{"formula": "antifluorite K2Se", "sg": "Fm-3m", "xc": "r2SCAN+rVV10", "rms vibrational amplitude of potassium along a single axis at T = 0 K [Å]": 0.066, "rms vibrational amplitude of selenium along a single axis at T = 0 K [Å]": 0.052}
{"formula": "AgIn5S8", "sg": "P-42m", "xc": "r2SCAN+rVV10", "rms vibrational amplitude of silver along a single axis at T = 0 K [Å]": 0.058, "rms vibrational amplitude of indium along a single axis at T = 0 K [Å]": 0.043, "rms vibrational amplitude of sulfur along a single axis at T = 0 K [Å]": 0.055}
{"formula": "antiperovskite Nd3InN", "sg": "Pm-3m", "xc": "r2SCAN", "rms vibrational amplitude of neodymium along a single axis at T = 0 K [Å]": 0.037, "rms vibrational amplitude of indium along a single axis at T = 0 K [Å]": 0.041, "rms vibrational amplitude of nitrogen along a single axis at T = 0 K [Å]": 0.059}
{"formula": "Ta2Si", "sg": "I4/mcm", "xc": "r2SCAN", "rms vibrational amplitude of tantalum along a single axis at T = 0 K [Å]": 0.027, "rms vibrational amplitude of silicon along a single axis at T = 0 K [Å]": 0.041}
{"formula": "MoAl4", "sg": "Cm", "xc": "r2SCAN", "rms vibrational amplitude of molybdenum along a single axis at T = 0 K [Å]": 0.031, "rms vibrational amplitude of aluminum along a single axis at T = 0 K [Å]": 0.053}
{"formula": "Ba3Ti2O7", "sg": "Fmm2", "xc": "r2SCAN", "rms vibrational amplitude of barium along a single axis at T = 0 K [Å]": 0.035, "rms vibrational amplitude of titanium along a single axis at T = 0 K [Å]": 0.039, "rms vibrational amplitude of oxygen along a single axis at T = 0 K [Å]": 0.058}
{"formula": "anhydrite III (CaSO4)", "sg": "P6_222", "xc": "r2SCAN", "rms vibrational amplitude of calcium along a single axis at T = 0 K [Å]": 0.049, "rms vibrational amplitude of sulfur along a single axis at T = 0 K [Å]": 0.043, "rms vibrational amplitude of oxygen along a single axis at T = 0 K [Å]": 0.064}
{"formula": "garnet-type Mn3Fe2Ge3O12", "xc": "r2SCAN+U", "rms vibrational amplitude of manganese along a single axis at T = 0 K [Å]": 0.050, "rms vibrational amplitude of iron along a single axis at T = 0 K [Å]": 0.039, "rms vibrational amplitude of germanium along a single axis at T = 0 K [Å]": 0.035, "rms vibrational amplitude of oxygen along a single axis at T = 0 K [Å]": 0.058}
{"formula": "YCu3(OH)6Cl3", "sg": "P-3m1", "xc": "r2SCAN", "rms vibrational amplitude of yttrium along a single axis at T = 0 K [Å]": 0.041, "rms vibrational amplitude of copper along a single axis at T = 0 K [Å]": 0.046, "rms vibrational amplitude of oxygen along a single axis at T = 0 K [Å]": 0.058, "rms vibrational amplitude of hydrogen along a single axis at T = 0 K [Å]": 0.134, "rms vibrational amplitude of chlorine along a single axis at T = 0 K [Å]": 0.066}
{"formula": "BeCdSn2As4", "sg": "I-42m", "xc": "r2SCAN+rVV10", "rms vibrational amplitude of beryllium along a single axis at T = 0 K [Å]": 0.069, "rms vibrational amplitude of cadmium along a single axis at T = 0 K [Å]": 0.044, "rms vibrational amplitude of tin along a single axis at T = 0 K [Å]": 0.038, "rms vibrational amplitude of arsenic along a single axis at T = 0 K [Å]": 0.042}
{"formula": "Zr2TiO6", "sg": "P4_2/mnm", "xc": "r2SCAN", "rms vibrational amplitude of zirconium along a single axis at T = 0 K [Å]": 0.036, "rms vibrational amplitude of titanium along a single axis at T = 0 K [Å]": 0.043, "rms vibrational amplitude of oxygen along a single axis at T = 0 K [Å]": 0.056}
{"formula": "KNa2BO3", "sg": "Pmmn", "xc": "r2SCAN", "rms vibrational amplitude of potassium along a single axis at T = 0 K [Å]": 0.063, "rms vibrational amplitude of sodium along a single axis at T = 0 K [Å]": 0.062, "rms vibrational amplitude of boron along a single axis at T = 0 K [Å]": 0.056, "rms vibrational amplitude of oxygen along a single axis at T = 0 K [Å]": 0.066}
{"formula": "Ba2P7I", "sg": "P2_1/m", "xc": "r2SCAN+rVV10", "rms vibrational amplitude of barium along a single axis at T = 0 K [Å]": 0.043, "rms vibrational amplitude of phosphorus along a single axis at T = 0 K [Å]": 0.055, "rms vibrational amplitude of iodine along a single axis at T = 0 K [Å]": 0.044}
{"formula": "YbAuSb", "sg": "P6_3mc", "xc": "r2SCAN", "rms vibrational amplitude of ytterbium along a single axis at T = 0 K [Å]": 0.040, "rms vibrational amplitude of gold along a single axis at T = 0 K [Å]": 0.044, "rms vibrational amplitude of antimony along a single axis at T = 0 K [Å]": 0.038}
{"formula": "CaAg2ZnF8", "sg": "P-1", "xc": "r2SCAN", "rms vibrational amplitude of silver along a single axis at T = 0 K [Å]": 0.040, "rms vibrational amplitude of calcium along a single axis at T = 0 K [Å]": 0.053, "rms vibrational amplitude of zinc along a single axis at T = 0 K [Å]": 0.044, "rms vibrational amplitude of fluorine along a single axis at T = 0 K [Å]": 0.072}
{"formula": "o-ErMnO3", "xc": "r2SCAN+U", "rms vibrational amplitude of erbium along a single axis at T = 0 K [Å]": 0.031, "rms vibrational amplitude of manganese along a single axis at T = 0 K [Å]": 0.037, "rms vibrational amplitude of oxygen along a single axis at T = 0 K [Å]": 0.054}
{"formula": "SrCa3O4", "sg": "Pm-3m", "xc": "r2SCAN", "rms vibrational amplitude of strontium along a single axis at T = 0 K [Å]": 0.036, "rms vibrational amplitude of calcium along a single axis at T = 0 K [Å]": 0.047, "rms vibrational amplitude of oxygen along a single axis at T = 0 K [Å]": 0.060}
{"formula": "Nb2InC MAX phase", "xc": "r2SCAN", "rms vibrational amplitude of niobium along a single axis at T = 0 K [Å]": 0.032, "rms vibrational amplitude of indium along a single axis at T = 0 K [Å]": 0.037, "rms vibrational amplitude of carbon along a single axis at T = 0 K [Å]": 0.052}
{"formula": "LiCo(SO4)F", "sg": "P-1", "xc": "r2SCAN+U", "rms vibrational amplitude of lithium along a single axis at T = 0 K [Å]": 0.090, "rms vibrational amplitude of cobalt along a single axis at T = 0 K [Å]": 0.043, "rms vibrational amplitude of sulfur along a single axis at T = 0 K [Å]": 0.042, "rms vibrational amplitude of oxygen along a single axis at T = 0 K [Å]": 0.061, "rms vibrational amplitude of fluorine along a single axis at T = 0 K [Å]": 0.061}
{"formula": "PtSnSe", "sg": "P213", "xc": "r2SCAN", "rms vibrational amplitude of platinum along a single axis at T = 0 K [Å]": 0.029, "rms vibrational amplitude of tin along a single axis at T = 0 K [Å]": 0.034, "rms vibrational amplitude of selenium along a single axis at T = 0 K [Å]": 0.037}
{"formula": "MgZnSe2", "sg": "Pmc21", "xc": "r2SCAN+rVV10", "rms vibrational amplitude of magnesium along a single axis at T = 0 K [Å]": 0.060, "rms vibrational amplitude of zinc along a single axis at T = 0 K [Å]": 0.050, "rms vibrational amplitude of selenium along a single axis at T = 0 K [Å]": 0.045}
{"formula": "distorted infinite-layer CaFeO2", "xc": "r2SCAN+U", "rms vibrational amplitude of calcium along a single axis at T = 0 K [Å]": 0.047, "rms vibrational amplitude of iron along a single axis at T = 0 K [Å]": 0.042, "rms vibrational amplitude of oxygen along a single axis at T = 0 K [Å]": 0.058}
{"formula": "La2HfSe5", "sg": "Pnma", "xc": "r2SCAN", "rms vibrational amplitude of lanthanum along a single axis at T = 0 K [Å]": 0.037, "rms vibrational amplitude of hafnium along a single axis at T = 0 K [Å]": 0.033, "rms vibrational amplitude of selenium along a single axis at T = 0 K [Å]": 0.042}
{"formula": "Sr6Ge5N2", "sg": "Pmmn", "xc": "r2SCAN", "rms vibrational amplitude of strontium along a single axis at T = 0 K [Å]": 0.043, "rms vibrational amplitude of germanium along a single axis at T = 0 K [Å]": 0.044, "rms vibrational amplitude of nitrogen along a single axis at T = 0 K [Å]": 0.065}